DFT results

Crystal	Space group	Theory	Result
B8 Ca1 O16 Sr3	P2, No. 3	DFT (r2SCAN)	computed smallest valence-to-conduction band separation at the same k-point 5.81 eV
O6 Pb3 W1	Pc, No. 7	DFT (r2SCAN)	atomic volume 16 Å³ per atom